Simulation summary

HSE06+D3(BJ) gives monoclinic TaPt3TeSe7 in Pm, no. 6 a formation energy of -0.5 eV per atom.

PBEsol gives orthorhombic Cd4S3Se in Pmn21, no. 31 a formation energy of -0.6 eV per atom.

HSE06 predicts that orthorhombic TaWSe4 in Cmm2, no. 35 (remark: doubtful: it includes the strain energy of another functional's geometry) has a formation energy of -0.8 eV per atom.

PBEsol gives Pd3Sb2 in Ibam a formation energy of -0.4 eV per atom.

WC predicts that tetragonal Rh2MnTi in P4/mmm, no. 123 (remark: not the ground state; doubtful: it includes the strain energy of another functional's geometry) has a formation energy of -0.5 eV per atom.

PBEsol predicts that hexagonal Zr6SiAs2 in P-62m, no. 189 has a formation energy of -0.9 eV per atom.

vdW-DF2 predicts that rhombohedral In2ZnSe4 in R3m, no. 160 has a formation energy of -0.5 eV per atom.

PBEsol gives hexagonal Bi2NiV6 in P-62m, no. 189 a formation energy of 0.2 eV per atom.

HSE06 predicts that Zn4S2SeTe in Aem2 has a formation energy of -0.8 eV per atom.

r2SCAN+D3(BJ) gives triclinic C22H12Te4 in P-1, no. 2 a formation energy of 0.1 eV per atom.

SevenNet-0+D3(BJ) (machine-learned potential) gives orthorhombic Hf4O4TeS3 in Amm2, no. 38 a formation energy of -2.5 eV per atom.

PBEsol predicts that tetragonal NaClF in I4/mmm, no. 139 has a formation energy of -1.8 eV per atom.

rMS-RPBEl gives tetragonal Al5Ni4Pt in P4/m, no. 83 (remark: doubtful: it includes the strain energy of another functional's geometry) a formation energy of -0.8 eV per atom.

PBEsol predicts that TiWPtSi3 in Amm2 has a formation energy of -0.4 eV per atom.

WC predicts that orthorhombic InNi5 in Cmmm, no. 65 (spin-polarized, FM) (remark: doubtful: it includes the strain energy of another functional's geometry) has a formation energy of 0.0 eV per atom.

PET-OMat-S (machine-learned potential) predicts that cubic Cu2Nb in Fd-3m, no. 227 has a formation energy of 0.1 eV per atom.